Calculated properties

Crystal & Functional & Mean atomic volume [Å³/atom] \\
\hline
spinel Ga₂MgO₄ & PBEsol & 10 \\